Calculated properties

Compound & Space group & Theory & Remark & Result \\
\hline
L12 TiNi3 & Pm-3m, no. 221 & DFT-r2SCAN & - & lattice constant a 3.572 Å; density 8.160 g/cm³; mean distance to the nearest neighbour 2.526 Å; mean distance from Ni to its 12 nearest neighbours 2.526 Å \\
KAgF2 & R-3m & DFT-PBEsol & without LO-TO splitting & highest zone-center phonon 482 cm-1 \\
ZnCd2Te3 & Cmc21 & DFT-PBEsol & doubtful & static dielectric constant 11 \\
Pt8Cu & I4/mmm, no. 139 & DFT-r2SCAN & - & formation energy -0.1 eV/atom \\